When HfNiBeS<sub>4</sub> (space group No. 140) is calculated with r2SCAN+rVV10, the density ρ is 5.45 g/cm^3, the formation energy with respect to competing phases is 281 meV/atom and the cohesive energy is 4.96 eV/atom.

When TaOs<sub>3</sub>O<sub>8</sub> (space group No. 71) is calculated with DFT-r2SCAN, the density ρ is 11.05 g/cm^3, the formation energy with respect to competing phases is 96 meV/atom, the cohesive energy is 6.11 eV/atom and the electronic DOS g(E<sub>F</sub>) is 0.33 per eV per atom.